Computed values

Co10NiPtAl4 (Imm2), -1.5% uniaxial strain along [100] by PBEsol -> longest center-to-vertex distance in the Ni coordination polyhedron 2.558 Å, average lateral strain 0.515 %